r2SCAN run on Ba2SrCaO4 (space group P4/mmm) (remark: doubtful: two programs disagree under PBEsol) finished: enthalpy of mixing ΔH_mix from the Pm-3m end members Sr3CaO4 and Ba3CaO4 = 31.38 meV/atom